DFT results

Formula & Symmetry & Theory & Remark & ΔE$_{mix}$ vs. P4/nmm BaHAt and P4/nmm BaHCl [meV atom⁻¹] \\
\hline
Ba$_{2}$H$_{2}$AtCl & P4mm & HSE06 & doubtful: it includes the strain energy of another functional's geometry & 21.70 \\